Calculated properties

r2SCAN+rVV10 run on a free-standing (101) film of 8 cation layers cut from polar orthorhombic (Pca21) ZrO2, polar axis c, with 3 × (O replaced by NH) on each face per 37 Å² cell (remark: not checked against measurements; it may have no barrier to the lower form; only metastable) finished: average cation–NH bond length for 3-fold coordinated NH on the negative polar surface = 2.26 Å, avg. Bader partial charge of NH (bound to 3 cations, negative polar surface) = -1.26 e, mean M–(μ_1-NH2) distance on the P− side = 2.08 Å, average Bader charge of NH2 coordinated to 1 cation on the negatively polarized surface = -0.63 e, mean cation–O bond length for 3-coordinate O on the negatively polarized surface = 2.11 Å, mean atoms-in-molecules (AIM) charge per O atom bonded to 3 cations at the negative (P−) polar face = -1.32 e